Formula & Space group & Case & Method & Remark & Result \\
\hline
CrW₁₇Se₃₆ & P6̄m2, no. 187 & - & HSE06+D3 & the magnetic order is undecided & magnetic moment 0.00 μB/atom \\
SrGaAsO & P6₃mc, no. 186 & (101̄0) slab & r2SCAN+rVV10 & - & semilocal electron affinity 2.22 eV; semilocal ionisation energy 4.04 eV \\
Zr5Ti7O24 & Pc & (010) surface & DFT (r2SCAN) & - & adsorption energy of whole H2 in r2SCAN -0.20 eV \\
double perovskite Sr₂NiTeO₆ & C2/m, no. 12 & - & hybrid DFT (HSE06) & - & magnetic moment 0.00 μB/atom \\
Cu2InAlS4 & I-4 & - & hybrid DFT (HSE06) & - & calculated least direct gap 2.08 eV \\
RaRuO₃ & Pm3̄m, no. 221 & neutral vacant O site (VO), O-rich limit & DFT (r2SCAN) & - & formation energy 3.35 eV \\
Ba₂ZnSi₂O₇ & C2/c, no. 15 & - & hybrid DFT (HSE06) & - & calculated least direct gap 6.12 eV \\
LiBaSb & P63/mmc & - & hybrid DFT (HSE06) & - & calculated least direct gap 1.46 eV; calculated band gap with spin-orbit coupling 1.08 eV \\